Simulation summary

* Ni9Al2Si (P4/mmm): r²SCAN magnetic moment on the aluminum atom -0.03 Bohr magnetons, magnetic moment on the silicon atom -0.03 Bohr magnetons
* monoclinic Eu₂TmTaO₆ (europium thulium tantalum oxide) (C2/m, No. 12): r²SCAN valence-band separation Ev1 − Ev2 within the VBM spin channel 0.00 eV
* tetragonal Nb₂Fe₅SiB₂ (P4/mbm, No. 127): r²SCAN mean net atomic charge of Nb from Bader analysis 1.28 e, mean net atomic charge of Fe from Bader analysis -0.24 e, mean net atomic charge of Si from Bader analysis 0.09 e, mean net atomic charge of B from Bader analysis -0.72 e
* orthorhombic La₂GeTaN₅ (Cmc2₁, No. 36): r²SCAN m*_DOS (electrons) 0.55 m_e, effective density of states in the conduction band at 300 K 1e+19 cm^-3, spacing of the two lowest CBs 0.93 eV, mh* 1.5 m_e, hole density-of-states effective mass 3.0 m_e, NV (300 K) 1.3e+20 cm^-3
* tetragonal NiSi₃P₄ (I-42m, No. 121): GW (G0W0 from r2SCAN) VBM quasiparticle weight Z 0.73, Z_CBM 0.77
* Ca2BN2 (I4/mmm): r²SCAN reflectivity at 450 nm 12 %, reflectivity at 550 nm 34 %, reflectivity at 633 nm 29 %, reflectivity at 650 nm 29 %
* orthorhombic Mo₃MnB₄ (molybdenum manganese boride) (Pmm2, No. 25): r²SCAN incompressibility 290 GPa
* RbCuGaF6 (C2): r²SCAN m*_DOS (electrons) 12 m_e, effective density of states in the conduction band at 300 K 9.8e+20 cm^-3, energy separation to the next conduction band of the same spin 3.05 eV, energy of the opposite-spin conduction band minimum above the CBM 2.88 eV, mh* 36 m_e, hole density-of-states effective mass 15 m_e
* CrB-type YCo: r²SCAN plasma frequency 1.95 eV, r.m.s. Fermi speed 3.50 ×10⁵ m/s, resistivity–mean free path product (ρλ) 48.7 ×10⁻¹⁶ Ω m², min. plasma freq. 1.54 eV, largest principal plasma frequency 2.23 eV, resistivity scaling figure of merit ρλ for the best axis 38.5 ×10⁻¹⁶ Ω m²
* orthorhombic FePd₄Pt₃ intermetallic (Pmmn, No. 59): r²SCAN plasma frequency 3.92 eV, r.m.s. Fermi speed 3.38 ×10⁵ m/s, resistivity–mean free path product (ρλ) 13.5 ×10⁻¹⁶ Ω m², min. plasma freq. 3.83 eV, largest principal plasma frequency 4.09 eV, resistivity scaling figure of merit ρλ for the best axis 12.0 ×10⁻¹⁶ Ω m²
* Ca3MoN3 (Cmcm): HSE calculated Eg^dir 0.68 eV
* YbRu2Al10 (Cmcm): r²SCAN elastic tensor component C44 74.1 GPa, elastic tensor component C55 70.6 GPa, elastic tensor component C66 59.5 GPa
* monoclinic ordered Mg₀.₅Cd₀.₅Br₂ (C2/m, No. 12): r2SCAN + spin-orbit coupling r2SCAN-calculated gap including spin-orbit effects 3.68 eV
* Ba2RhZn (P63/mmc): r2SCAN+rVV10 principal EFG component Vzz at the Zn site 8.16 ×10²¹ V/m², asymmetry parameter of the electric field gradient at Zn 0.00, absolute value of the nuclear quadrupole coupling constant of zinc 24.1 MHz, highest-frequency Zn NQR line 7.23 MHz
* triclinic Mo₁₇O₄₇ (molybdenum oxide) (P1, No. 1): r2SCAN+U μ_0M_s 0.004 T, spin polarisation at the Fermi level -1 %
* hexagonal SrAuAs (strontium gold arsenide) (P6₃/mmc, No. 194): r²SCAN abs. cross section per particle volume (small sphere in water, 400–700 nm) 11 μm²/μm³, abs. cross section per particle volume (small sphere in water, 700–1350 nm) 3.1 μm²/μm³
* GdDyS2Br2 (Pmm2): r2SCAN+rVV10 shifted to the HSE06 gap zero-frequency electronic refractive index 2.13, high-frequency relative permittivity 4.54, refractive index n (λ = 589 nm) 2.22, long-wavelength birefringence 0.118, birefringence Δn at 589 nm 0.156, Abbe's number 17
* LiYSe2 (R-3m): r²SCAN m*_DOS (electrons) 1.2 m_e, effective density of states in the conduction band at 300 K 3.3e+19 cm^-3, spacing of the two lowest CBs 2.49 eV, mh* 0.78 m_e, hole density-of-states effective mass 2.1 m_e, NV (300 K) 7.5e+19 cm^-3
* monoclinic ordered Zr₀.₅Ti₀.₅Sb (P2₁, No. 4): r²SCAN atomic volume 21.3 Å3/atom
* monoclinic Cu₁₁Ga₉ intermetallic (C2/m, No. 12): r²SCAN Cu 3d orbital occupancy per atom 9.7, EF-referenced center of mass of the occupied Cu 3d partial DOS -3.76 eV, Ga 4s orbital occupancy per atom 1.2, EF-referenced center of mass of the occupied Ga 4s partial DOS -6.81 eV, Ga 4p orbital occupancy per atom 2.4, EF-referenced center of mass of the occupied Ga 4p partial DOS -4.02 eV
* tetragonal YMg₄Au₅ intermetallic (P4/mmm, No. 123): r²SCAN reflectance dip wavelength 620 nm, reflectance R(λ_dip) 74 %
* gamma′-gallium(II) selenide (R-3m, No. 166): r2SCAN+rVV10 shifted to the HSE06 gap zero-frequency electronic refractive index 2.67, high-frequency relative permittivity 7.15, refractive index n (λ = 589 nm) 2.89, long-wavelength birefringence 0.025, birefringence Δn at 589 nm 0.037, absorption threshold for vertical transitions at α = 1 μm⁻¹ 1.94 eV; vs measured: GaSe (P-6m2): size of the birefringence 0.34; GaSe (phase not stated): refractive index 2.6 (mid-infrared), electronic permittivity 7 (single crystal, optical dielectric constant)
* orthorhombic Zr₃AsN (Cmcm, No. 63): r²SCAN incompressibility 170 GPa
* rhombohedral Pd₃Zn₃Al intermetallic (R-3m, No. 166): r²SCAN real permittivity ε′ at 633 nm -15, imaginary part of the dielectric function at 633 nm 8.1